Calculated properties

## pair of neutral Ne and Tl atoms in vacuum, lowest electronic state found, spin-unrestricted
scalar-relativistic MP2 results
remark: unlike r2SCAN's
net number of unpaired spins at a separation of 1.1 Å: 1

## Si46N32C26H28 model of a-SiCN:H at 21 at% H, one H2 molecule, at one cell's bottleneck, in a ring of 6 Si, 4 C and 2 N atoms, centred 1.34 Å from the nearest atom of the undisturbed glass, closest contact H to H 1.66 Å
r2SCAN+rVV10 results
remark: not checked against measurements; the glass is a bond-switching model; for the intact gas, which may also react with the glass
activation energy for permeation, from the gas phase to the top of the easiest path through the glass: 1.67 eV
diffusion activation energy ED (maximum along the most favourable pathway through the glass, measured from the most stable site): 1.83 eV
zero-point contribution to the permeation barrier: 0.18 eV

## pseudomorphic Ag/Pd(110)
r2SCAN+rVV10 results
remark: this method missed its lab check on wetting; the slab's magnetism may be an artefact
energy of the substrate-capped first monolayer relative to the uncapped overlayer, per film atom: 0.38 eV

## the gas-phase reaction WO(NMe2)4 → W(O)H(NMe2)3 + MeN=CH2
transition-state theory on ωB97M(2)//PBE0-D3(BJ) results
remark: not checked against measurements
lg(k∞/s⁻¹) at T = 200 °C: -4.9
lg(k∞/s⁻¹) at T = 300 °C: -1.9
lg(k∞/s⁻¹) at T = 400 °C: 0.3

## a single Rh adatom on bare MgO(100)
HSE06//r2SCAN+rVV10 results
remark: the same calculation in r2SCAN+rVV10 missed its lab check on barriers
Ed (hopping, easiest direction): 0.130 eV

## In-Ga-Zn oxide (amorphous, 4:2:3 metal atomic ratio), Ga atom (neighbours O at 1.80, 1.83, 1.87 and 1.91 Å; nearest metal In at 2.93 Å), defect-free, quenched sample 6
DFT-r2SCAN results
remark: not checked against measurements; a learned potential made the glass
ΔEB(Ga 1s, initial state) with respect to the pristine-film Ga average: 0.13 eV

## 3C-SiC [F-43m], Ni on C's site, charge +2, Ni relaxed off the site, like an interstitial beside a vacancy
HSE06 (partly with r2SCAN force constants) + T-matrix results
remark: not checked against measurements; the defect's scattering is probably a little low; a weak resonance can come from the cell's size; from a small supercell, whose images affect the defect strongly
frequency of resonant phonon scattering: 3.8 THz

## interstitial In impurity in hydrogenated silicon carbonitride dielectric (amorphous SiCN:H, [H] = 39 at.%), mean over cells' lowest sites
HSE06 on r2SCAN geometries results
remark: not checked against measurements; the glass is a bond-switching model
(0/+) level relative to the valence band maximum: 2.82 eV

## *SiH3N(C(CH3)(NCH3))(CH3) → *Me-amd + *SiH3 over Ru(10-15), Me-amd: N,N'-dimethylacetamidinate
rev-vdW-DF2 results
remark: not checked against measurements
reaction energy relative to isolated adsorbed species, without coadsorbate interactions: -0.08 eV

## gas-phase proton-transfer reaction ScBr3 + HI → ScBr2I + HBr
PBE0-D3(BJ)//ωB97X-D3(BJ) results
remark: the same calculation in ωB97M-V missed its lab check on transition metals' reaction enthalpies
enthalpy change from reactants to products at 298 K: 10.2 kJ/mol

## Si(100)-(2×1) with two F atoms per dimer, one at each end, Cl atom (in Cl3Hf; bonded to Hf; one of 3 alike) of reacted HfCl4 (split into Cl3FHf (with F from the slab, on F) and Cl (on Si)), coverage 0.85 per nm²
PBEsol ΔSCF on r2SCAN+rVV10 geometries results
remark: its lab check passed, but had no case like this; other products may be lower
chlorine 2p3/2 ionisation energy referred to the adsorbate-free surface's vacuum level after calibration against a single measured line: 204.84 eV

## amorphous In-Ga-Zn oxide (In:Ga:Zn = 2:2:1), In atom (with a share of the trapped electrons; neighbours O at 2.15, 2.18, 2.27, 2.31 and 2.39 Å; nearest metal In at 2.83 Å; 2.74 Å from the defect) at interstitial H (charge -1; as a hydroxyl; nearest metals Ga at 2.4 Å, In at 2.6 Å, In at 2.7 Å, In at 3.2 Å and In at 3.2 Å)
LAK ΔSCF on r2SCAN geometries results
remark: not checked against measurements; a learned potential made the glass; metals trap two of the electrons, and in HSE06 such forms are almost never as stable as charge +1; includes a lasting rearrangement of the glass; without the cell's charged background, about 0.2 eV higher per unit of positive charge
indium 3d core-level binding energy minus its mean value in the film without defects: -0.42 eV

## TiN(111), with a full layer of O in the places of the next N, after adsorbing 9.7 F per nm², reaction 1/2 F2(g) → F(surface), 0.93 nm² cell
r2SCAN+rVV10 results
remark: not checked against measurements; a rebuilt layer, which a real surface needn't reach
coverage-averaged reaction energy, 0 → this coverage: -3.77 eV
mean reaction energy between 6.5 nm⁻² and this coverage: -3.70 eV

## gaseous FeI3⁺, rearranged, cation of: iron triiodide
ωB97M-V//ωB97X-D3(BJ) results
ground-state spin multiplicity (2S + 1): 5

## Cl on O's site in amorphous In-Ga-Zn oxide (In:Ga:Zn = 3:2:1)
DD-PBE0 results
remark: a learned potential made the glass; not checked against measurements
site-to-site standard deviation of the oxygen vacancy filling energy (from ½Cl2, charge 0 → +1, EF at the conduction band minimum): 0.70 eV
site-to-site standard deviation of the oxygen vacancy filling energy (from ½Cl2, charge +2 → +1, EF at the conduction band minimum): 0.60 eV

## tantalum [Im-3m], B at an interstitial site
PBEsol + defect scattering theory results
dilute-limit defect resistivity per at.%: 5.51 μΩ cm per at.%

## one Pt adatom on free-standing monolayer 1H-MoS2 with a 21.8° pentagon-heptagon tilt boundary containing Mo-Mo bonds, where it lands
r2SCAN+rVV10 results
remark: this method missed its lab check
out-of-plane distance from the center plane of the sheet: 1.23 angstrom

## W substituting for Co at the Σ11 (113)[1-10] symmetric tilt grain boundary in fluorite CoSi2, 2.13 solute atoms per nm²
DFT-r2SCAN results
smallest distance between an tungsten atom and any silicon atom: 2.46 angstrom
smallest distance between an tungsten atom and any cobalt atom: 2.75 angstrom
q_Bader(W solute): 0.12 e
expansion normal to the boundary relative to the clean boundary: 0.14 angstrom

## α-cristobalite SiO2(101) with 4.9 single silanols per nm², band of the O-H stretch of OH bonded to Si (one mode per cell) at the reacting site before the step O-SiH3* + H2O → O-SiH2(OH)* + H2 (earlier: SiH3(NiPr2) binds at O-H and loses NiPr2 as HNiPr2), 1.6 nm² cell
DFT-PBEsol results
remark: such values missed their lab check in r2SCAN+rVV10
harm. freq.: 3564 cm⁻¹

## HF adsorbed on Si-terminated IrSi(011) (axes b < a < c)
rev-vdW-DF2 results
F-H bond length of the adsorbed species: 0.95 angstrom

## polar orthorhombic (Pca21) ZrO2 with Ca on 3.12% of the cation sites and compensating vacancies on 1.56% of the O sites, (111) film at -3% biaxial strain, one quasi-random Zr31CaO63 cell, uniform polarization reversal with oxygen crossing the cation planes, through Pbcm
r2SCAN+rVV10 results
remark: not checked against measurements
energy barrier to polarisation reversal, ΔEb: 107.6 meV per formula unit
ΔE(reversed − initial), same dopant site occupancy: 0.8 meV per formula unit
Ps along c (ΔP/2): 63.8 μC/cm2
out-of-plane component of the spontaneous polarization (Ps): 38.5 μC/cm2

## CH3CH2CH2 adsorbed on Mo/Si-terminated tetragonal MoSi2(110)
r2SCAN+rVV10//rev-vdW-DF2 results
remark: the same calculation in rev-vdW-DF2 missed its lab check
energy of formation from CH4(g) and H2(g): 1.62 eV

## rutile germanium dioxide, F at an interstitial site, in the lowest form on its migration path
DFT-HSE06 results
remark: a rival form or path lies close; not checked against measurements
defect relaxation volume in charge state -1 at EF = E_VBM: 7.5 Å³
trace of the relaxation volume tensor for q = -1, EF at the CBM: -1.0 Å³

## the reaction MoO2I2(g) + 3/8 (CH3)2NNH2(g) → Mo(s) + 3/4 CO2(g) + 3/8 N2(g) + 1/2 H2O(g) + 2 HI(g)
RPBE//rev-vdW-DF2 results
remark: this method missed its lab check, putting depositions too far uphill
electronic contribution to the reaction energy: 1.48 eV
reaction free energy at 200 °C with each gas at 1 bar: -0.18 eV
reaction free energy at 300 °C with each gas at 1 bar: -0.47 eV
reaction free energy at 400 °C with each gas at 1 bar: -0.76 eV